First-principles data

crystal & symmetry & method & average Bader volume of Ba [Å³] & average Bader volume of Sr [Å³] & average Bader volume of W [Å³] & average Bader volume of N [Å³] \\
\hline
Ba7Sr5W4N16 & P21 & r2SCAN & 26.7 & 18.4 & 12.4 & 19.7 \\